{"compound": "CuV2S4", "space_group": "Fd-3m, #227", "system": "at p = 1.5 GPa", "method": "HSE06 hybrid DFT", "largest spin moment on one atom [μB]": 1.568}